Simulation summary

amorphous In-Zn oxide (In:Zn = 2:1), O atom (bonded to 2 In and 2 Zn; to 1 In and 3 Zn without the defect; 3.60 Å from the defect) at interstitial H (charge -1; as a hydroxyl; nearest metals In at 2.2 Å, In at 2.5 Å, Zn at 2.5 Å, In at 2.9 Å and Zn at 3.2 Å) | DFT-r2SCAN (remark: such values missed their lab check; a learned potential made the glass; it may ionize in a larger cell; metals trap two of the electrons, and in HSE06 such forms are almost never as stable as charge +1) | ¹⁷O C_Q: -3.02 MHz | EFG asymmetry parameter η: 0.56
amorphous In-Zn mixed oxide with a molar In-to-Zn ratio of 1:2, O atom (bonded to 2 In and 2 Zn; 3.14 Å from the defect) at interstitial H (charge +1; as a hydroxyl; nearest metals Zn at 2.3 Å, Zn at 2.4 Å, Zn at 2.5 Å, In at 2.6 Å and Zn at 2.7 Å) | HSE06 on r2SCAN geometries (remark: such values missed their lab check; a learned potential made the glass; includes a lasting rearrangement of the glass) | ¹⁷O C_Q: 2.68 MHz
amorphous In-Ga-Zn oxide (In:Ga:Zn = 2:3:1), O atom (bonded to 1 In, 1 Ga and 1 Zn at 1.84 to 2.07 Å), defect-free, quenched sample 8 | r2SCAN with semicore states (remark: such values missed their lab check; a learned potential made the glass) | ¹⁷O C_Q: 5.66 MHz
amorphous In-Ga-Zn-O (In:Ga:Zn = 1:4:1), O atom (bonded to 1 In, 1 Ga and 1 Zn; 3.74 Å from the defect) at an O vacancy holding one H (charge +1; as H on metal; the missing O was bonded to 3 Ga; nearest metals Ga at 1.7 Å, Ga at 1.9 Å, Ga at 2.4 Å, Ga at 3.6 Å and Ga at 3.8 Å) | HSE06 on r2SCAN geometries (remark: such values missed their lab check; a learned potential made the glass) | ¹⁷O C_Q: -4.35 MHz
amorphous In-Ga oxide (In:Ga = 1:5), O atom (bonded to 3 Ga; 3.14 Å from the defect) at an O vacancy (charge +2; the missing O was bonded to 1 In and 2 Ga; nearest metals Ga at 2.5 Å, In at 2.7 Å, In at 3.4 Å, Ga at 3.6 Å and Ga at 3.7 Å) | LAK on r2SCAN geometries (remark: such values missed their lab check; a learned potential made the glass; includes a lasting rearrangement of the glass) | ¹⁷O C_Q: 5.93 MHz
amorphous In-Zn mixed oxide with a molar In-to-Zn ratio of 1:5, O atom (bonded to 3 Zn; 2.83 Å from the defect) at interstitial H (charge -1; as a hydroxyl; nearest metals Zn at 2.4 Å, Zn at 2.4 Å, In at 2.6 Å, Zn at 2.7 Å and In at 2.9 Å) | DFT-r2SCAN (remark: such values missed their lab check; a learned potential made the glass; it may ionize in a larger cell; metals trap two of the electrons, and in HSE06 such forms are almost never as stable as charge +1) | ¹⁷O C_Q: 4.08 MHz | EFG asymmetry parameter η: 0.52
amorphous In-Ga mixed oxide with a molar In-to-Ga ratio of 2:1, O atom (bonded to 2 In and 1 Ga; to 2 In and 2 Ga without the defect; 2.83 Å from the defect) at interstitial H (charge +1; as a hydroxyl; nearest metals In at 2.5 Å, In at 2.6 Å, In at 2.8 Å, Ga at 2.9 Å and In at 3.0 Å) | LAK on r2SCAN geometries (remark: such values missed their lab check; a learned potential made the glass; includes a lasting rearrangement of the glass) | ¹⁷O C_Q: 5.38 MHz
amorphous In-Ga mixed oxide with a molar In-to-Ga ratio of 1:1, O atom (bonded to 1 In and 2 Ga at 1.83 to 2.31 Å), defect-free, melt-quenched sample 8 | LAK on r2SCAN geometries (remark: such values missed their lab check; a learned potential made the glass) | ¹⁷O C_Q: 3.80 MHz
amorphous In-Ga-Zn-O (In:Ga:Zn = 1:3:6), O atom (bonded to 1 Ga and 3 Zn; 2.77 Å from the defect) at an O vacancy holding two H (charge 0; as two H on metals; the missing O was bonded to 2 Ga and 1 Zn; nearest metals Ga at 1.8 Å, Ga at 1.9 Å, Zn at 2.5 Å, Ga at 2.6 Å and Zn at 3.2 Å) | HSE06 on r2SCAN geometries (remark: such values missed their lab check; a learned potential made the glass; the sign means little, as η is near 1) | ¹⁷O C_Q: 3.76 MHz
amorphous Ga-Zn mixed oxide with a molar Ga-to-Zn ratio of 5:1, O atom (bonded to 3 Ga; 3.93 Å from the defect) at an O vacancy holding one H (charge +1; as H on metal; the missing O was bonded to 3 Ga; nearest metals Ga at 1.9 Å, Ga at 2.0 Å, Ga at 2.1 Å, Ga at 3.0 Å and Ga at 3.5 Å) | LAK on r2SCAN geometries (remark: such values missed their lab check; a learned potential made the glass) | ¹⁷O C_Q: 4.63 MHz
amorphous In-Ga-Zn-O (In:Ga:Zn = 2:1:1), O atom (bonded to 3 In; to 4 In without the defect; 3.32 Å from the defect) at an O vacancy holding two H (charge 0; as two H on metals; the missing O was bonded to 1 In, 2 Ga and 1 Zn; nearest metals Ga at 1.7 Å, Zn at 1.8 Å, In at 2.2 Å, Ga at 3.1 Å and In at 3.7 Å) | HSE06 on r2SCAN geometries (remark: such values missed their lab check; a learned potential made the glass) | ¹⁷O C_Q: 3.26 MHz
amorphous In-Ga-Zn oxide (In:Ga:Zn = 3:2:1), O atom (bonded to 4 In and 1 Zn; 3.40 Å from the defect) at an O vacancy (charge 0; the missing O was bonded to 2 In, 1 Ga and 1 Zn; nearest metals Zn at 1.5 Å, Ga at 1.7 Å, In at 2.2 Å, In at 2.7 Å and In at 3.2 Å) | DFT-r2SCAN (remark: such values missed their lab check; a learned potential made the glass) | ¹⁷O C_Q: -1.58 MHz | EFG asymmetry parameter η: 0.27
amorphous In-Ga mixed oxide with a molar In-to-Ga ratio of 1:2, O atom (bonded to 2 In and 1 Ga; 3.61 Å from the defect) at interstitial H (charge -1; as a hydroxyl; nearest metals Ga at 2.5 Å, Ga at 2.6 Å, In at 2.8 Å, In at 3.0 Å and In at 3.1 Å) | DFT-r2SCAN (remark: such values missed their lab check; a learned potential made the glass; metals trap two of the electrons, and in HSE06 such forms are almost never as stable as charge +1; includes a lasting rearrangement of the glass) | ¹⁷O C_Q: 6.11 MHz | EFG asymmetry parameter η: 0.51
amorphous In-Zn oxide (In:Zn = 5:1), O atom (bonded to 3 In and 1 Zn at 1.98 to 2.28 Å), defect-free, quenched sample 5 | LAK on r2SCAN geometries (remark: such values missed their lab check; a learned potential made the glass) | ¹⁷O C_Q: 1.47 MHz
amorphous In-Ga-Zn-O (In:Ga:Zn = 3:1:1), O atom (bonded to 3 In and 1 Zn at 2.07 to 2.32 Å), defect-free, melt-quenched sample 7 | r2SCAN with semicore states (remark: such values missed their lab check; a learned potential made the glass) | ¹⁷O C_Q: 2.39 MHz
am-Ga$_2$O$_3$, O atom (bonded to 3 Ga at 1.84 to 1.93 Å), defect-free, melt-quenched sample 6 | LAK on r2SCAN geometries (remark: such values missed their lab check; a learned potential made the glass) | ¹⁷O C_Q: 5.00 MHz